We ran DFT-PBE on AsCdNa in Pnma and found that its calculated density is 4.97 g/cm³, its formation energy ΔEcp relative to the most competing phases is -86 meV atom⁻¹, its atomization energy per atom is 1.99 eV atom⁻¹ and its DOS at the Fermi level is 0.005 per eV per atom.